Computed values

When a Si interstitial (Si_i) in c-elemental silicon (charge +1, spin 1/2, about C3v symmetry, nucleus: Si with 5 Si at 2.35 to 2.52 Å, 2.52 Å from the atom with the most spin, mean of 3 alike) is calculated with PBEsol on HSE06 geometries (remark: this charge is never the stable one), the net spin on the atom (in its Voronoi cell) is 0.030 electrons.

We ran PBEsol on HSE06 geometries on Fe incorporated on the Si sublattice (FeSi) in sinoite (disilicon dinitride oxide) (charge -1, spin 5/2, about C1 symmetry, nucleus: Fe with 1 O at 1.82 Å and 3 N at 1.89 to 1.91 Å, part of the defect and with the most spin) and found that its net spin on the atom (in its Voronoi cell) is 3.868 electrons.

We ran DD-PBE0 on HSE06 geometries on the Ge–B complex (GeSi–BSi) in α-quartz silicon(IV) oxide (charge 0, spin 1/2, about C1 symmetry, nucleus: Si with 4 O at 1.61 to 1.62 Å, 3.33 Å from the atom with the most spin) and found that its net spin on the atom (in its Voronoi cell) is 0.000 electrons.

We ran PBEsol on HSE06 geometries on Fe incorporated on the Zr sublattice (FeZr) in baddeleyite (zirconium(IV) oxide) (charge +1, spin 5/2, about C1 symmetry, nucleus: Zr with 7 O at 2.04 to 2.29 Å, 3.15 Å from the atom with the most spin) (remark: not a gapped ground state in this method) and found that its net spin on the atom (in its Voronoi cell) is 0.002 electrons.

When Si incorporated on the Hf sublattice (SiHf) in ferroelectric orthorhombic hafnium(IV) oxide (charge +1, spin 1/2, about C1 symmetry, nucleus: Si with 6 O at 1.78 to 1.87 Å, part of the defect, 1.78 Å from the atom with the most spin) is calculated with DD-PBE0 on HSE06 geometries (remark: the electron may be partly the host's own), the net spin on the atom (in its Voronoi cell) is -0.013 electrons.

We ran PBEsol on HSE06 geometries on the P–N complex (PC–NC) in 4H-carborundum (4H polytype, charge +1, spin 1/2, on the hexagonal site of C and the hexagonal site of C, about C1 symmetry, nucleus: Si with 4 C at 1.87 to 1.89 Å, 2.76 Å from the atom with the most spin) (remark: sensitive to the k-mesh) and found that its net spin on the atom (in its Voronoi cell) is 0.040 electrons.

We ran r²SCAN on HSE06 geometries on Mn incorporated on the Si sublattice (MnSi) in beta-trisilicon tetranitride (P6_3/m) (charge 0, spin 3/2, about Cs symmetry, nucleus: Si with 4 N at 1.69 to 1.74 Å, 2.97 Å from the atom with the most spin, mean of 2 alike) and found that its net spin on the atom (in its Voronoi cell) is 0.019 electrons.

When the vacancy–vacancy complex (VO–VO) in hafnon (hafnium(IV) silicate) (charge +1, spin 1/2, about C2v symmetry, nucleus: Si with 4 O at 1.62 to 1.65 Å, 5.43 Å from the atom with the most spin, mean of 2 alike) is calculated with HSE06, the net spin on the atom (in its Voronoi cell) is 0.003 electrons, the net s spin on the atom (in its PAW sphere) is 0.001 electrons, the net p spin on the atom (in its PAW sphere) is 0.001 electrons and the net d spin on the atom (in its PAW sphere) is 0.001 electrons.

When C at an interstitial site (C_i) in zinc-blende Si0.5Ge0.5 (an ordered alloy, charge -1, spin 1/2, about Cs symmetry, nucleus: Si with 4 Ge at 2.40 to 2.49 Å, 5.86 Å from the atom with the most spin) is calculated with HSE06, the net spin on the atom (in its Voronoi cell) is 0.047 electrons, the net s spin on the atom (in its PAW sphere) is 0.008 electrons and the net p spin on the atom (in its PAW sphere) is 0.015 electrons.

We ran r²SCAN on HSE06 geometries on Ga on As's site in zinc-blende GaAs (F-43m) (charge +1, spin 3/2, about Td symmetry, nucleus: Ga with 3 As at 2.44 Å and 1 Ga at 2.56 Å, 2.56 Å from the atom with the most spin, mean of 4 alike) (remark: the ground state is unsure) and found that its net spin on the atom (in its Voronoi cell) is 0.190 electrons.